DFT-r2SCAN run on rhombohedral Ba₄HfO₆ (barium hafnium oxide) (space group R-3c), substitutional La impurity at the Ba site (6-fold site), substituted fraction x = 1/16 finished: lattice parameter a = 10.44 Å, length of lattice vector c = 12.77 Å, average distance from the dopant site to its 6 nearest neighbors = 2.444 Å, relative variation of the volume per atom = -0.039 %
DFT-r2SCAN run on triclinic Sr-Mg-Sn compound SrMg₂Sn₄ (space group P-1), substitutional Ga impurity at the Sn site (site 4 of 4), substituted fraction x = 1/16 finished: lattice parameter a = 6.533 Å, b-axis length = 6.747 Å, length of lattice vector c = 9.206 Å, average distance from the dopant site to its 12 nearest neighbors = 3.290 Å, relative variation of the volume per atom = -1.418 %
r2SCAN+D3(BJ) run on Ta2Se (space group P4/nmm), W substituting for Ta (14-fold site), 1 in 16 finished: lattice parameter a = 3.362 Å, length of lattice vector c = 9.907 Å, average distance from the dopant site to its 14 nearest neighbors = 3.002 Å, relative variation of the volume per atom = -0.394 %
DFT-r2SCAN run on A15 triniobium aluminide (space group Pm-3n), substitutional Sc impurity at the Nb site, substituted fraction x = 1/24 finished: lattice parameter a = 5.200 Å, average distance from the dopant site to its 14 nearest neighbors = 3.069 Å, relative variation of the volume per atom = 0.989 %
DFT-PBEsol run on Sr2Pt4Al3Si (space group C222), Pb substituting for Al (4-fold site), 1 in 9 finished: lattice parameter a = 6.222 Å, b-axis length = 6.326 Å, length of lattice vector c = 9.881 Å, average distance from the dopant site to its 4 nearest neighbors = 2.683 Å, relative variation of the volume per atom = 2.178 %
DFT-r2SCAN run on Ba2InTe4 (space group P21/m) finished: lattice parameter a = 8.374 Å, b-axis length = 6.836 Å, length of lattice vector c = 9.964 Å
DFT-r2SCAN run on orthorhombic Ga₅Al₃AsSb₇ (space group Pmm2), substitutional Sn impurity at the Al site (site 2 of 3), substituted fraction x = 1/6 finished: lattice parameter a = 4.352 Å, b-axis length = 8.783 Å, length of lattice vector c = 12.08 Å, average distance from the dopant site to its 4 nearest neighbors = 2.825 Å, relative variation of the volume per atom = 2.099 %
DFT-HSE06 run on zinc telluride, substitutional Zr impurity at the Zn site, substituted fraction x = 1/16 finished: lattice parameter a = 6.184 Å, average distance from the dopant site to its 4 nearest neighbors = 2.850 Å, relative variation of the volume per atom = 1.899 %
DFT-r2SCAN run on CaAu4Cd2 (space group I4/mmm), Pd substituting for Au, 1 in 16 finished: lattice parameter a = 7.138 Å, length of lattice vector c = 5.551 Å, average distance from the dopant site to its 11 nearest neighbors = 2.977 Å, relative variation of the volume per atom = -0.523 %
r2SCAN+D3(BJ) run on ZrI3 (space group P63/mcm) finished: lattice parameter a = 7.351 Å, length of lattice vector c = 6.538 Å; vs experiment: a = 7.25 Å (β-TiCl3 type, X-ray diffraction)
DFT-HSE06 run on wolframite indium niobate, substitutional Cu impurity at the In site, Cu doping level: 12.5% finished: lattice parameter a = 4.810 Å, b-axis length = 5.760 Å, length of lattice vector c = 5.120 Å, average distance from the dopant site to its 6 nearest neighbors = 2.032 Å, relative variation of the volume per atom = -1.587 %
DFT-r2SCAN run on beta-W-type Nb₃In, substitutional Ag impurity at the In site, substituted fraction x = 1/8 finished: lattice parameter a = 5.296 Å, average distance from the dopant site to its 12 nearest neighbors = 2.950 Å, relative variation of the volume per atom = -0.569 %
DFT-HSE06 run on triclinic RbSbF₃Br (space group P-1), substitutional Ge impurity at the Sb site, substituted fraction x = 1/6 finished: lattice parameter a = 4.660 Å, b-axis length = 7.753 Å, length of lattice vector c = 8.970 Å, average distance from the dopant site to its 3 nearest neighbors = 1.800 Å, relative variation of the volume per atom = -0.431 %
DFT-PBEsol run on YNiBi (space group I-4m2), under +2% of biaxial strain in the (001) plane finished: lattice parameter a = 4.609 Å, length of lattice vector c = 6.335 Å
DFT-r2SCAN run on trigonal CsK₂Br₃ (cesium potassium bromide) (space group P-3m1) finished: lattice parameter a = 4.812 Å, length of lattice vector c = 11.97 Å
DFT-r2SCAN run on monoclinic Co₂Zr₃Si₄ (cobalt zirconium silicide) (space group C2/m), substitutional Sc impurity at the Zr site (13-fold site), substituted fraction x = 1/9 finished: lattice parameter a = 9.924 Å, b-axis length = 3.875 Å, length of lattice vector c = 7.501 Å, average distance from the dopant site to its 13 nearest neighbors = 2.850 Å, relative variation of the volume per atom = -0.143 %
DFT-r2SCAN run on La4Ni3Bi8 (space group P-4m2) finished: lattice parameter a = 4.584 Å, length of lattice vector c = 19.95 Å
DFT-r2SCAN run on Na2SVO4F3 (space group P-1) finished: lattice parameter a = 6.363 Å, b-axis length = 6.412 Å, length of lattice vector c = 7.344 Å
DFT-r2SCAN run on rhombohedral ordered Ta₀.₅Nb₀.₅C (space group R3m) finished: lattice parameter a = 3.118 Å, length of lattice vector c = 16.23 Å
DFT-r2SCAN run on orthorhombic lead dioxide (space group Pnma), substitutional Ru impurity at the Pb site, substituted fraction x = 1/8 finished: lattice parameter a = 8.086 Å, b-axis length = 3.477 Å, length of lattice vector c = 5.554 Å, average distance from the dopant site to its 7 nearest neighbors = 2.039 Å, relative variation of the volume per atom = -2.480 %
DFT-HSE06 run on triclinic LiCdInSe₃ (lithium cadmium indium selenide) (space group P1) finished: lattice parameter a = 14.11 Å, b-axis length = 4.237 Å, length of lattice vector c = 6.027 Å, ρ_calc = 4.799 g/cc, mean nearest-neighbour distance = 2.562 Å, average bond length from Se to its 4 closest atoms = 2.605 Å
DFT-r2SCAN run on monoclinic Zr-Nb-Rh compound Zr₆NbRh₅ (space group C2/m), substitutional Ti impurity at the Zr site (next to 2 Nb and 6 Rh), substituted fraction x = 1/12 finished: lattice parameter a = 8.098 Å, b-axis length = 13.83 Å, length of lattice vector c = 4.601 Å, average distance from the dopant site to its 8 nearest neighbors = 2.810 Å, relative variation of the volume per atom = -1.276 %
DFT-r2SCAN run on ZrPdSi (space group P31m) finished: lattice parameter a = 6.641 Å, length of lattice vector c = 3.883 Å
DFT-r2SCAN run on tetragonal Ta-W-Mo compound TaW₂Mo₃ (space group P4/mmm) finished: lattice parameter a = 3.175 Å, length of lattice vector c = 9.555 Å